At the r2SCAN level, the complex of two fluorine atoms replacing two copper atoms in Cu (copper) (space group Fm-3m) (108-site supercell, 5.12 Å apart, on lattice sites 4.37 Å apart, sharing no host neighbours) shows a change in relaxation volume upon pair formation of 0.1 Å^3, a max. displacement of a matrix atom of 0.07 Å, a F Bader charge of -0.75 e, a d_min(F–Cu), lower of 2 distinct values of 2.23 Å, a minimum F–Cu separation (largest of its 2 different values) of 2.28 Å and a shortest of the 2 different F off-centering distances d_off of 0.38 Å. At the r2SCAN level, the C–C interstitial–interstitial complex in Ru (ruthenium) (space group P6₃/mmc) (separated by 3.51 Å, 1 host atom adjacent to both, 6 Ru around each C, 96-site supercell) shows a change in relaxation volume upon pair formation of 0.2 Å^3, a max. displacement of a matrix atom of 0.13 Å, a C Bader charge of -0.84 e and a d_min(C-Ru) of 1.98 Å. According to r2SCAN, the Mo_Al-H_i pair in Al (aluminum) (space group Fm-3m) (108-site cell, d_pair = 4.35 Å, 1 host neighbor in common, CN(H–Al) = 4) has a change in relaxation volume upon pair formation of 0.0 Å^3, a max. displacement of a matrix atom of 0.15 Å, a Mo Bader charge of -2.02 e, a d_min(Mo-Al) of 2.72 Å, a Mo off-site displacement of 0.03 Å and a H Bader charge of -1.17 e. At the r2SCAN level, the Al-O complex (substitutional Al and off-center substitutional O on two Ir sites) in Ir (iridium) (space group Fm-3m) (108-site cell, d_pair = 4.85 Å, site-to-site distance 4.72 Å, no host neighbors in common, CN(O–Ir) = 3) shows a change in relaxation volume upon pair formation of 0.2 Å^3, a max. displacement of a matrix atom of 0.12 Å, an Al Bader charge of 2.23 e, a d_min(Al-Ir) of 2.71 Å, an Al off-site displacement of 0.01 Å and an O Bader charge of -0.79 e.